DFT results

Q: What does r2SCAN give for ScIn2 [I41/amd]?
A: The ΔHf is -0.46 eV atom⁻¹.